Formula  Method  Remark  Result
Y(0001)/B-ended HfB2(0001)  r2SCAN+rVV10  -  work of separation 5.31 J/m²; metal–substrate work of adhesion Wa (not exceeding 2σ_metal) 2.42 J/m²; Young–Dupré contact angle 0 degrees; separation between the metal and substrate slabs 1.90 Å
Fm-3m TiN(100) on Fd-3m CoCr2O4(100)  r2SCAN+rVV10  this method failed a lab check: work of separation  work of separation 2.21 J/m²
NbB(010) on a RbLuS2(0001) substrate  r2SCAN+rVV10  this method failed a lab check: work of separation  work of separation 0.25 J/m²
Fm-3m TiC(100) on Cmcm ZrSi2(021)  r2SCAN+rVV10  -  work of separation 2.21 J/m²; shortest interatomic distance across the interface 1.84 Å; CPD -0.28 eV